Crystal & Space group & Method & Wavelength of the reflectance dip [nm] & Reflectivity at the dip wavelength [%] \\
\hline
C2STi4Zn & P-6m2 & r²SCAN & 480 & 41 \\
BIn2Ir2 & Immm & r²SCAN & 470 & 31 \\
AuMg4PdPt2 & R-3m & r²SCAN & 570 & 64 \\
InS2Sb & R-3m & r2SCAN+rVV10 & 740 & 30 \\
Hf3ZnC2 & P63/mmc & r²SCAN & 520 & 32 \\
Au3Ba6N2 & I4/mmm & r²SCAN & 620 & 28 \\
Hf2ZrZn & P4mm & r²SCAN & 450 & 43 \\
Nb2Pd8Ta & C2/m & r²SCAN & 460 & 54 \\
Al2Ni3V & P4/mmm & r²SCAN & 600 & 45 \\
CuNi3Se6 & R3 & r²SCAN & 700 & 61 \\
CaAgZnGa2 & I-4m2 & r²SCAN & 510 & 47 \\
AuGa2PdSr & P4/nmm & r²SCAN & 690 & 70 \\
CaZr2Pt2 & I4/mmm & r²SCAN & 620 & 39 \\
Sc3In3TiSe8 & R-3m & r2SCAN+rVV10 & 620 & 32 \\
Al3Mo4 & I4/mmm & r²SCAN & 720 & 48 \\
InIr2Zr & I4/mmm & r²SCAN & 590 & 47 \\
AsLa6P5 & C2/m & r2SCAN+rVV10 & 480 & 29 \\
Co4CrNi & P4/mmm & r²SCAN & 520 & 62 \\
Gd2O2OsP2Ru & P-4m2 & r²SCAN & 420 & 31 \\
Sc2CrAlC & P4/mmm & r²SCAN & 500 & 41 \\
C4Hf3Ta & R-3m & r²SCAN & 720 & 32 \\
BiMg6Zr & Amm2 & r²SCAN & 560 & 61 \\
Ca3Cu2Ni2Sb4 & P-3m1 & r²SCAN & 630 & 28 \\
iron distannide & Fm-3m & r²SCAN & 560 & 56 \\
NbRu2Sc & Fm-3m & r²SCAN & 520 & 53 \\
Ru2FeGa & Fm-3m & r²SCAN & 530 & 57 \\
Al6RhRu5 & Cmmm & r²SCAN & 560 & 28 \\
NbNi4Ru & F-43m & r²SCAN & 480 & 60 \\
Au2LaY & P4/mmm & r²SCAN & 580 & 52 \\
Ga4La2Pt5 & Fmmm & r²SCAN & 390 & 36 \\
CuHfIrTi & F-43m & r²SCAN & 470 & 28 \\
Ca2OSc2Si2 & I4/mmm & r²SCAN & 540 & 36 \\